Simulation summary

Q: What does OFR2 give for CaMgZnAl in F-43m (at 3 GPa)?
A: The density of states within about 0.2 eV of the Fermi level is 0.282 states/eV per atom and the mean Fermi velocity is 9.569 10⁵ m/s.

Task: estimate the r2SCAN result for L10 MnAl (-0.8% biaxial strain in the (110) plane).
Answer: density of states within about 0.2 eV of the Fermi level 0.505 states/eV per atom, mean Fermi velocity 5.398 10⁵ m/s, spin polarisation near the Fermi level -44.87 %, largest spin moment on one atom 2.851 μB, energy relative to the unstrained cell 1.001 meV/atom and mean in-plane stress, positive in tension -1.567 GPa
Experimentally, unstrained MnAl (τ, P4/mmm) has an ordered moment of 1.94 μB (for Mn).

Q: What does HSE06 give for BaMg2PtSi in I4mm, no. 107?
A: The density of states within about 0.2 eV of the Fermi level is 0.331 states/eV per atom.

Q: What does r2SCAN give for CaMgZn2Al in I-4m2, no. 119 (+1.5% biaxial strain in the (001) plane)?
A: The density of states within about 0.2 eV of the Fermi level is 0.458 states/eV per atom and the mean in-plane stress, positive in tension is 1.154 GPa.

Q: What does optB88-vdW give for 3R-NbS2 (-1% biaxial strain in the (0001) plane)?
A: The density of states within about 0.2 eV of the Fermi level is 0.936 states/eV per atom, the mean Fermi velocity is 2.197 10⁵ m/s, the energy relative to the unstrained cell is 2.664 meV/atom and the mean in-plane stress, positive in tension is -2.435 GPa.

Q: What does revTPSS give for beta-MoB in Cmcm, no. 63 (+1.2% biaxial strain in the (100) plane)?
A: The density of states within about 0.2 eV of the Fermi level is 0.454 states/eV per atom, the mean Fermi velocity is 5.862 10⁵ m/s, the energy relative to the unstrained cell is 5.571 meV/atom and the mean in-plane stress, positive in tension is 7.284 GPa.

Task: estimate the r2SCAN result for Pt3Ni2Au in P4/mmm (at 10 GPa).
Answer: density of states within about 0.2 eV of the Fermi level 0.814 states/eV per atom, spin polarisation near the Fermi level -57.73 % and largest spin moment on one atom 0.981 μB

Task: estimate the r2SCAN+D3(BJ)-ATM result for TaNbCu3Al3 in P4mm, no. 99.
Answer: density of states within about 0.2 eV of the Fermi level 0.487 states/eV per atom

Task: estimate the HSE06 result for ZrV4W in F-43m, no. 216.
Answer: density of states within about 0.2 eV of the Fermi level 1.072 states/eV per atom

Task: estimate the rVV10 result for HfPtSe3Te in P3m1, no. 156.
Answer: density of states within about 0.2 eV of the Fermi level 0.173 states/eV per atom

Task: estimate the r2SCAN+SOC result for Ni2Ga2Sn in P-3m1 (-3% biaxial strain in the (0001) plane).
Answer: density of states within about 0.2 eV of the Fermi level 0.246 states/eV per atom, energy relative to the unstrained cell 18.91 meV/atom and mean in-plane stress, positive in tension -6.681 GPa

Q: What does OFR2 give for Y2RuSi in P4/mmm, no. 123?
A: The density of states within about 0.2 eV of the Fermi level is 0.451 states/eV per atom and the mean Fermi velocity is 5.475 10⁵ m/s.

Task: estimate the WC result for Ti5Rh in P4/mmm, no. 123.
Answer: density of states within about 0.2 eV of the Fermi level 1.294 states/eV per atom

Task: estimate the HSE06 result for IrAgCu2Al4 in Cmm2, no. 35 (on the lattice of IrCoCu2Al4).
Answer: density of states within about 0.2 eV of the Fermi level 0.225 states/eV per atom

Task: estimate the PBEsol result for Co2SnGe2 in P-3m1 (on the lattice of Co2GaGe2).
Answer: density of states within about 0.2 eV of the Fermi level 0.458 states/eV per atom, Drude plasma energy (mean over directions) 3.368 eV, Drude plasma energy (in the basal plane) 3.480 eV, Drude plasma energy (along c) 3.132 eV, resistivity times mean free path, ρλ (mean over directions) 18.02 10⁻¹⁶ Ω m² and resistivity times mean free path, ρλ (in the basal plane) 17.91 10⁻¹⁶ Ω m²

Task: estimate the PBEsol result for La3NiAg2 in P4/mmm, no. 123 (on the lattice of Y3NiAg2).
Answer: density of states within about 0.2 eV of the Fermi level 1.072 states/eV per atom